DFT results

* monoclinic hafnium(IV) oxide, W(Hf)-Lu(Hf), charge -1, spin 1, about C1 symmetry, nucleus: Hf with 7 O at 2.00 to 2.28 Å, 3.39 Å from the atom with the most spin: PBEsol on HSE06 geometries integrated spin magnetization in the atom's Voronoi volume 0.019 electrons
* diamond-cubic germanium (Fd-3m), Va(Ge)-In(Ge), at the measured lattice, charge 0, spin 1/2, about C2h symmetry, nucleus: Ge with 3 Ge at 2.46 to 2.50 Å and 1 In at 2.87 Å, with the most spin, mean of 2 alike: PBEsol on HSE06 geometries (remark: probably depends on the cell's size; sensitive to the k-mesh) integrated spin magnetization in the atom's Voronoi volume 0.064 electrons
* α-Al2O3 (R-3c), Hf on Al's site next to a vacancy of Al, charge 0, spin 1, about C1 symmetry, nucleus: Hf with 6 O at 1.90 to 2.25 Å, part of the defect, 3.48 Å from the atom with the most spin: PBEsol on HSE06 geometries integrated spin magnetization in the atom's Voronoi volume 0.000 electrons
* 4H-carborundum, Mg(Si)-C(Si), 4H polytype, charge 0, spin 1, on the hexagonal site of Si and the quasi-cubic site of Si, about C1 symmetry, nucleus: C with 3 Si at 1.82 to 1.83 Å and 1 Mg at 2.09 Å, 3.12 Å from the atom with the most spin: r2SCAN on HSE06 geometries (remark: the ground state is unsure) integrated spin magnetization in the atom's Voronoi volume 0.163 electrons
* hafnium(IV) silicate (HfSiO4) (I4_1/amd), Va(Si)-P(Si), charge 0, spin 1/2, about C1 symmetry, nucleus: P with 4 O at 1.54 to 1.55 Å, part of the defect, 4.4 Å from the atom with the most spin: PBEsol on HSE06 geometries integrated spin magnetization in the atom's Voronoi volume 0.000 electrons
* cubic gallium monophosphide, Si(Ga)-N(P), charge 0, spin 1/2, about Cs symmetry, nucleus: Ga with 1 N at 2.14 Å and 3 P at 2.39 to 2.40 Å, 3.32 Å from the atom with the most spin, mean of 2 alike: hybrid DFT (HSE06) (remark: probably depends on the cell's size) integrated spin magnetization in the atom's Voronoi volume 0.083 electrons, s-orbital spin population in the atom's PAW sphere 0.032 electrons, spin-up minus spin-down p occupation in the atom's PAW sphere 0.028 electrons, d-projected spin magnetization within the atom's PAW sphere 0.003 electrons
* hafnium zirconate (HfZrO4) (Pc), H(i)-Sc(Hf), polar orthorhombic phase, Hf and Zr in alternate (001) planes, charge -1, spin 1/2, about C1 symmetry, nucleus: Zr with 7 O at 2.06 to 2.30 Å, with the most spin: PBEsol on HSE06 geometries (remark: this charge is never the stable one) integrated spin magnetization in the atom's Voronoi volume 0.273 electrons
* zinc-blende SiGe, Ag(Si), an ordered alloy, charge -1, spin 1, about C3v symmetry, nucleus: Ge with 3 Si at 2.36 to 2.39 Å and 1 Ag at 2.50 Å, 2.5 Å from the atom with the most spin, mean of 3 alike: hybrid DFT (HSE06) (remark: the ground state is unsure) integrated spin magnetization in the atom's Voronoi volume 0.269 electrons, s-orbital spin population in the atom's PAW sphere 0.021 electrons, spin-up minus spin-down p occupation in the atom's PAW sphere 0.139 electrons, d-projected spin magnetization within the atom's PAW sphere 0.002 electrons
* disilicon dinitride oxide (Si2N2O) (Cmc2_1), C(N)-C(N), charge 0, spin 1, about C1 symmetry, nucleus: Si with 1 O at 1.62 Å, 1 N at 1.72 Å and 2 C at 1.81 to 1.82 Å, 1.82 Å from the atom with the most spin: PBEsol on HSE06 geometries integrated spin magnetization in the atom's Voronoi volume 0.035 electrons
* hexagonal La2O3 (P-3m1), Hf on La's site next to a vacancy of La, charge +1, spin 1/2, about C1 symmetry, nucleus: Hf with 6 O at 2.09 to 2.17 Å, part of the defect, 3.99 Å from the atom with the most spin: hybrid DFT (HSE06) (remark: a lower, rearranged state exists) integrated spin magnetization in the atom's Voronoi volume 0.000 electrons
* rutile SnO2 (P42/mnm), Os on Sn's site, charge +3, spin 1/2, about D2h symmetry, nucleus: Sn with 6 O at 2.03 to 2.18 Å, 3.24 Å from the atom with the most spin, mean of 2 alike: PBEsol on HSE06 geometries integrated spin magnetization in the atom's Voronoi volume 0.026 electrons
* diamond cubic Si (Fd-3m), Au on Si's site next to interstitial vanadium (V, which isn't a vacancy), charge +2, spin 1, about C2v symmetry, nucleus: Au with 4 Si at 2.42 to 2.48 Å and 1 V at 2.75 Å, part of the defect, 2.75 Å from the atom with the most spin: PBEsol on HSE06 geometries integrated spin magnetization in the atom's Voronoi volume -0.038 electrons
* zinc-blende GaAs (F-43m), B on Ga's site next to Ga on As's site, charge -1, spin 1/2, about Cs symmetry, nucleus: As with 4 Ga at 2.45 to 2.46 Å, 4.1 Å from the atom with the most spin, mean of 2 alike: DD-PBE0 on HSE06 geometries integrated spin magnetization in the atom's Voronoi volume 0.019 electrons
* zinc-blende indium monophosphide (F-43m), Cd(In)-Cd(In), charge -1, spin 1/2, about C2v symmetry, nucleus: In with 4 P at 2.54 to 2.57 Å, 4.88 Å from the atom with the most spin, mean of 4 alike: PBEsol on HSE06 geometries (remark: probably depends on the cell's size) integrated spin magnetization in the atom's Voronoi volume 0.000 electrons
* m-zirconium(IV) oxide, Ru(Zr), charge -3, spin 1/2, about C1 symmetry, nucleus: O with 2 Zr at 1.92 to 2.00 Å, 2.89 Å from the atom with the most spin: r2SCAN on HSE06 geometries (remark: this charge is never the stable one) integrated spin magnetization in the atom's Voronoi volume 0.004 electrons
* wurtzite aluminium nitride (P6_3mc), Tc(Al), charge +2, spin 1, about C3v symmetry, nucleus: Tc with 4 N at 1.89 to 1.94 Å, part of the defect and with the most spin: DD-PBE0 on HSE06 geometries integrated spin magnetization in the atom's Voronoi volume 1.471 electrons
* beta-trisilicon tetranitride, Pb(Si), charge -1, spin 1/2, about Cs symmetry, nucleus: Si with 4 N at 1.70 to 1.73 Å, 5.89 Å from the atom with the most spin, mean of 2 alike: DD-PBE0 on HSE06 geometries (remark: this charge is never the stable one) integrated spin magnetization in the atom's Voronoi volume 0.003 electrons